hydrogen-containing Σ = 5 (001) twist boundary in face-centred cubic Cu, with 1.56 solute atoms per square nanometre / RPBE (remark: the same calculation in r2SCAN missed its lab check) / minimum segregation energy over all sites, relative to the most stable bulk Cu site (negative if bound) -0.15 eV